First-principles data

hydroxylated monoclinic ZrO2(-111) surface (4.5 bridging OH/nm²), surface Zr atom (bonded to 6 O, and to O of the adsorbate; 1.5 Å below the adsorbate-free surface's top heavy atom; one of 2 alike) beside intact adsorbed Hf(OMe)4, adsorption density 0.75 nm⁻² | HSE06 ΔSCF on r²SCAN+rVV10 geometries (remark: its lab check passed, but had no case like this; a bond of the surface opens; less sure for a transition metal in a compound) | core-level Zr 3d5/2 binding-energy shift (relative to the substrate's own line) 0.01 eV